Simulation summary

According to rev-vdW-DF2, neutral antisite Ta on the Hf sublattice (Ta<sub>Hf</sub>) in trigonal HfTaNbC<sub>3</sub> [#156] (cell size N<sub>atoms</sub> = 24) has an electronic DOS in a window of about ±0.4 eV centered on the Fermi energy of 0.311 states/eV per atom.

At the MS2 level, a substitutional Pb impurity at the Li site (Pb<sub>Li</sub>) in orthorhombic LiB<sub>4</sub>Ge [#47] (sublattice concentration 1/4) shows an electronic DOS in a window of about ±0.4 eV centered on the Fermi energy of 0.246 states/eV per atom.

At the PBEsol level, a neutral Ca vacancy (V<sub>Ca</sub>) in tetragonal CaCuO<sub>2</sub> [#123] (cell size N<sub>atoms</sub> = 32) shows an electronic DOS in a window of about ±0.4 eV centered on the Fermi energy of 0.329 states/eV per atom.

According to LDA, the neutral Mo self-interstitial (Mo<sub>i</sub>) in trigonal TiMoN [#157] (cell size N<sub>atoms</sub> = 27) has an electronic DOS in a window of about ±0.4 eV centered on the Fermi energy of 0.552 states/eV per atom.

According to rev-vdW-DF2, a neutral Se vacancy (V<sub>Se</sub>) in tetragonal ThGeSe [#139] (cell size N<sub>atoms</sub> = 30) (remark: doubtful) has an electronic DOS in a window of about ±0.4 eV centered on the Fermi energy of 0.295 states/eV per atom.

At the GFN1-xTB (tight binding) level, P substituting for Se (site 4 of 8) in NbW2MoSe8 [P3m1] (1 in 24) shows an electronic DOS in a window of about ±0.4 eV centered on the Fermi energy of 0.401 states/eV per atom.

According to vdW-DF-C09, Ta substituting for Hf in rock-salt HfN [Fm-3m] (1 in 16) (remark: doubtful) has an electronic DOS in a window of about ±0.4 eV centered on the Fermi energy of 0.270 states/eV per atom.

At the PBE level, orthorhombic CaGaSi<sub>3</sub> [#42] shows an electronic DOS in a window of about ±0.4 eV centered on the Fermi energy of 0.318 states/eV per atom.

At the PBE level, rhombohedral CSi<sub>3</sub> [#166] (remark: doubtful) shows an electronic DOS in a window of about ±0.4 eV centered on the Fermi energy of 0.186 states/eV per atom.

According to RPBE, monoclinic Hf<sub>2</sub>TiCo<sub>3</sub>Ge<sub>2</sub>Si [#6] has an electronic DOS in a window of about ±0.4 eV centered on the Fermi energy of 0.668 states/eV per atom and a near-E<sub>F</sub> spin polarization of 3.19 %.

According to PBEsol, a substitutional Si impurity at the Ge site (Si<sub>Ge</sub>) in cubic ordered Ta<sub>3</sub>Sn<sub>0.5</sub>Ge<sub>0.5</sub> [#200] (sublattice concentration 1/4) (remark: doubtful) has an electronic DOS in a window of about ±0.4 eV centered on the Fermi energy of 0.883 states/eV per atom.

According to PBEsol, Nb substituting for Ta in CrTaO4 [Cmmm] (1 in 4) has an electronic DOS in a window of about ±0.4 eV centered on the Fermi energy of 0.161 states/eV per atom, a near-E<sub>F</sub> spin polarization of 79.49 %, a net spin magnetisation per cell of 12 μ_B and a maximum site-projected spin moment of 2.731 μ_B.

According to PW91, monoclinic In<sub>2</sub>AgAu<sub>5</sub>O<sub>4</sub> [#6] has an electronic DOS in a window of about ±0.4 eV centered on the Fermi energy of 0.181 states/eV per atom.

At the LDA level, a substitutional Ti impurity at the Cr site (Ti<sub>Cr</sub>) in tetragonal CuCr<sub>2</sub>Se<sub>4</sub> [#141] (sublattice concentration 1/8) shows an electronic DOS in a window of about ±0.4 eV centered on the Fermi energy of 0.376 states/eV per atom, a near-E<sub>F</sub> spin polarization of 47.67 %, a net spin magnetisation per cell of 18.1 μ_B and a maximum site-projected spin moment of 2.524 μ_B.

According to PBE, Zr3Cu2Pd2Si2 [Amm2] has an electronic DOS in a window of about ±0.4 eV centered on the Fermi energy of 0.466 states/eV per atom.

According to PBEsol, a substitutional Si impurity at the Sb site (Si<sub>Sb</sub>) in orthorhombic FeSb [#63] (sublattice concentration 1/16) has an electronic DOS in a window of about ±0.4 eV centered on the Fermi energy of 0.843 states/eV per atom, a near-E<sub>F</sub> spin polarization of -1.21 %, a net spin magnetisation per cell of 0.213 μ_B and a maximum site-projected spin moment of 1.511 μ_B.